{"compound": "HfZrMn₃Ge₄", "space_group": "Fmm2", "method": "MACE-MPA-0 (machine-learned potential)", "G_VRH [GPa]": 74.57, "Hill-averaged Young's modulus [GPa]": 184.8, "highest Γ-point phonon frequency of the simulation cell [cm-1]": 260.4, "Hf₂Mn₃Ge₄–Zr₂Mn₃Ge₄ mixing energy (Fmmm endmembers as reference) [meV atom⁻¹]": 2.786, "Hill-averaged Poisson ratio": 0.239, "aggregate compressional wave velocity V_P [km s⁻¹]": 5.042}
{"compound": "Ti5Pt", "space_group": "P2/m", "method": "EAM (force field)", "G_VRH [GPa]": 31.56, "Hill-averaged Young's modulus [GPa]": 87.67, "Hill-averaged Poisson ratio": 0.389, "aggregate compressional wave velocity V_P [km s⁻¹]": 5.005, "isotropic aggregate V_S [km s⁻¹]": 2.134, "Debye temperature from elastic constants [K]": 277.4}
{"compound": "GaAl₃P₂As₂", "space_group": "Amm2", "method": "GFN1-xTB (tight binding)", "G_VRH [GPa]": 33.45, "Hill-averaged Young's modulus [GPa]": 86.12, "Hill-averaged Poisson ratio": 0.287, "empirical Vickers hardness estimate [GPa]": 5.051, "aggregate compressional wave velocity V_P [km s⁻¹]": 5.698, "isotropic aggregate V_S [km s⁻¹]": 3.113}
{"compound": "Tl₅Br₄I", "space_group": "C2/m", "method": "PET-OMat-S (machine-learned potential)", "G_VRH [GPa]": 6.51, "Hill-averaged Young's modulus [GPa]": 17.17, "Hill-averaged Poisson ratio": 0.318, "aggregate compressional wave velocity V_P [km s⁻¹]": 2.002, "isotropic aggregate V_S [km s⁻¹]": 1.034, "Debye temperature from elastic constants [K]": 100.7}